Ca5MgTi6O18 (P3, no. 143) by r²SCAN → energy above competing phases 30 meV/atom
Li3VS4 (I-42m) by r²SCAN+rVV10 with independent particles and HSE06's gap, where absorption reaches 1 per μm (remark: by direct transitions alone, 0.18 eV above the indirect gap) → photon energy at which absorption reaches 1 per μm 2.80 eV
Si2O3F2 (Fdd2, no. 43) by r²SCAN+rVV10 → volume 14.1 Å³/atom
LuPb3 (Pm-3m) by r²SCAN → volume 28.1 Å³/atom
MgScAl3SiN6 (P21) by r²SCAN → density 3.30 g/cm³, energy above competing phases 65 meV/atom, cohesive energy 5.73 eV/atom
Cs2NiCl6 (Fm-3m, no. 225) by DD-r²SCANH with spin-orbit coupling → excess of the least direct gap over the band gap by DD-r2SCANH 0.04 eV
Na2Ca5I12 (C2/m, no. 12) by r²SCAN → net magnetic moment 0.00 μB/atom
CsKLa2O4 (Pm, no. 6) by PBEsol, of the electrons alone → refractive index 1.998, birefringence 0.116
monoclinic SrNb2O6 by r²SCAN → density 5.14 g/cm³, energy above competing phases -32 meV/atom, cohesive energy 6.65 eV/atom; vs expt.: density 5.11 g/cm³ (monoclinic, 298 K)
CsHgCl3 (P4/mmm) by HSE06 → calculated band gap 2.91 eV
Li6Cu8Al15 (P-3m1, no. 164) by r²SCAN → density 4.03 g/cm³, energy above competing phases 43 meV/atom, cohesive energy 3.46 eV/atom, states at Fermi level 0.21 per eV per atom
CsS2O3 (C2, no. 5) by r²SCAN+rVV10 → volume 21.8 Å³/atom
Li3Pb2Cl7 (C2/m, no. 12) by r²SCAN+rVV10 → net magnetic moment 0.00 μB/atom
NaHS (R3m) by r²SCAN with independent particles and r²SCAN's gap → electronic permittivity by independent particles 3.38, Abbe number 20.6, spread of the onset of absorption between polarisations 1.14 eV
foordite (SnNb2O6) by r²SCAN+rVV10 → calculated Kane energy of the transition across the least direct gap 0.34 eV
Ra2Mo3As3 (P-6m2, no. 187) by r²SCAN+rVV10 → formation energy -0.72 eV/atom
RhPS4 (C2/m, no. 12) by r²SCAN → electronic permittivity 8.78
Cs2As3 (Fmmm, no. 69) by G0W0 from r²SCAN (with r²SCAN's spin-orbit coupling added) → calculated least direct gap by G0W0 with spin-orbit coupling 1.57 eV, calculated excess of the least direct gap over the band gap by G0W0 with spin-orbit coupling 0.02 eV
LiRaH3 (Pm-3m), carriers: holes by full matrix elements in PBEsol, on HSE06's bands → hole mobility from full matrix elements 390 cm²/(V s)
Zn2(NH2)F3 (C2) by r²SCAN → electronic permittivity 2.70
Li7VN4 (P42/nmc) by evGW0 from r²SCAN → least direct gap by evGW0 4.29 eV
TmOCl (R-3m, no. 166) by vdW-DF-cx → density 6.59 g/cm³, energy above competing phases -113 meV/atom
Hf2NS (P63/mmc) by PBEsol → calculated band gap 0.00 eV
NSF3 (P63mc) by r²SCAN+D4 → net magnetic moment 0.00 μB/atom